Pt substituting for Co at the CoSi2(110)/Si(110) interface (1.59×10¹⁴ cm⁻²) was studied in r2SCAN (remark: an idealized interface; this method failed its lab check), where its shift of the electron barrier (doped less clean) equals -0.01 eV.
Within HSE06, substitutional C on the Si site at the IrSi(001)/Si(111) interface (1.3×10¹⁴ cm⁻²) (remark: another sort of site lies lower; an idealized interface; the same calculation in r2SCAN failed its lab check) is found to have a shift of the electron barrier (doped less clean) of 0.01 eV.
Be-for-Ga substitution at the Au/GaAs interface, Au(001) on GaAs(001) (1.56×10¹⁴ cm⁻²) was studied in r2SCAN (remark: a nearly equal site gives another shift; an idealized interface; this method failed its lab check on Si and Ge), where its shift of the electron barrier (doped less clean) equals 0.28 eV.
Within r2SCAN, C in place of Ge or Si at the interface of Ti5Si3(0001) on Si0.5Ge0.5(111) (1.88×10¹⁴ per cm²) (remark: another sort of site lies lower; a lone dopant may differ; an idealized interface; this method failed its lab check) is found to have a shift of the electron barrier (doped less clean) of -0.07 eV.
Te in place of Si at the interface of CoSi2(001) on Si(001), sevenfold (1.69×10¹⁴ per cm²) was studied in r2SCAN (remark: a lone dopant may differ; an idealized interface; this method failed its lab check), where its shift of the electron barrier (doped less clean) equals -0.09 eV.
Within r2SCAN, Ga-for-Si substitution at the TiSi2(111)/Si(001) interface, TiSi2 in the C54 phase (0.56×10¹⁴ cm⁻²) (remark: an idealized interface; this method failed its lab check) is found to have a shift of the electron barrier (doped less clean) of 0.01 eV.
Al(001) contact on As-terminated GaAs(001) with As replaced by Se at the interface (1.56×10¹⁴ cm⁻²) was studied in r2SCAN (remark: an idealized interface; this method failed its lab check on Si and Ge), where its shift of the electron barrier (doped less clean) equals -0.31 eV.
S in place of As at the interface of Au(001) on GaAs(001) (1.56×10¹⁴ per cm²) was studied in r2SCAN (remark: a lone dopant may differ; an idealized interface; this method failed its lab check on Si and Ge), where its shift of the electron barrier (doped less clean) equals -0.31 eV.